Calculated properties

* cubic Zn2AgSc [Fm-3m, No. 225], (110)-oriented surface, 4.5 Å thin film: DFT-HSE06 (remark: doubtful: it includes the strain energy of another functional's geometry) surface energy 1.07 J/m^2
* cubic NiIrY2 [Fm-3m, No. 225], (110)-oriented surface, 4.8 Å thin film: DFT-r2SCAN density of states within about 0.2 eV of the Fermi energy 0.632 states/eV per atom
* tetragonal Ni5GeSi [P4/mmm, No. 123], indium replacing germanium (In_{Ge}), on 1 of 4 sublattice sites: mBEEF density of states within about 0.4 eV of the Fermi energy 0.586 states/eV per atom
* CaInAlF6 [P312], Cu substituting for Ca, 1 in 6: HSEsol (remark: doubtful) calculated maximum bandgap in the neighbourhood of the Fermi energy 2.900 eV